First-principles data

α-cristobalite SiO2(101) with 4.9 single silanols per nm², surface O atom (bonded to H and Si, and to Hf of the adsorbate; level with the adsorbate-free surface's top heavy atom) beside the adsorbed product of the step O-H* + Hf(NEt2)4 → O-Hf(NEt2)3* + HNEt2, coverage 0.61 per nm² by r2SCAN ΔSCF on r2SCAN+rVV10 geometries (remark: its lab check passed, but had no case like this; the product may have lower forms) -> O 1s XPS peak position on a binding-energy scale zeroed at the adsorbate-free surface's vacuum level and calibrated with one measured line 538.74 eV, O 1s binding energy shift relative to the substrate peak 0.77 eV, O 1s CLS in the initial-state approximation, relative to the substrate peak 0.78 eV, final-state contribution to the O 1s core-level shift relative to the substrate peak -0.01 eV
non-crystalline Al2O3 carrying 7.2 OH per nm² of surface, surface O atom (bonded to H and 2 Al, and to Mg of the adsorbate; donating an H bond to O; 1.3 Å below the adsorbate-free surface's top heavy atom) beside intact adsorbed MgCp2, adsorbed at an areal density of 0.90/nm² by HSE06 ΔSCF on r2SCAN+rVV10 geometries (remark: its lab check passed, but had no case like this; one small patch, and a learned potential made the glass; the surface is metastable, as it has a lower form; partly dissociated, with a bond stretched by over 18%; a bond of the surface opens) -> O 1s XPS peak position on a binding-energy scale zeroed at the adsorbate-free surface's vacuum level and calibrated with one measured line 537.31 eV, O 1s binding energy shift relative to the substrate peak 1.31 eV
non-crystalline HfO2 carrying 6.7 OH per nm² of surface, surface O atom (bonded to 2 Hf, and to C of the adsorbate; accepting an H bond from O; 1.8 Å below the adsorbate-free surface's top heavy atom) beside intact adsorbed hexafluoroacetylacetone (enol), adsorbed at an areal density of 0.84/nm² by r2SCAN ΔSCF on r2SCAN+rVV10 geometries (remark: its lab check passed, but had no case like this; one small patch, and a learned potential made the glass; at best metastable, as a reacted form is lower; a bond of the surface opens) -> O 1s XPS peak position on a binding-energy scale zeroed at the adsorbate-free surface's vacuum level and calibrated with one measured line 536.41 eV, O 1s binding energy shift relative to the substrate peak 2.06 eV, O 1s CLS in the initial-state approximation, relative to the substrate peak 1.44 eV, final-state contribution to the O 1s core-level shift relative to the substrate peak 0.62 eV